MACE-MPA-0+D3(BJ) (machine-learned potential) predicts that TaLaO₄ [C2/c] has a bulk modulus of 134 GPa.

PBEsol gives NbRbI₄Cl₂ [P1̄] a bulk modulus of 10 GPa.

PET-OMat-S (machine-learned potential) gives Nb₄Ta₄ZrHf₃ [Cm] a bulk modulus of 139 GPa.

PBEsol gives Ru₅Hf₄Y [P4/mmm] a bulk modulus of 189 GPa.